First-principles data

With r²SCAN+rVV10, we obtain for a surface O atom (bonded to Si, and to Hf of the adsorbate; 0.3 Å below the adsorbate-free surface's top heavy atom) beside the adsorbed product of the step O-Hf(C5H5)2Cl* + H2O → O-Hf(C5H5)2(OH)* + HCl (earlier: HfCp2Cl2 binds at O-H and loses Cl as HCl) on α-cristobalite SiO2 (101) with silanol number α_OH = 4.9 nm⁻² (single silanols) (0.61 nm⁻² coverage) (remark: the product may have lower forms) a bond length O-Si of 1.59 Å and a bond length O-Hf (to the adsorbate) of 1.97 Å.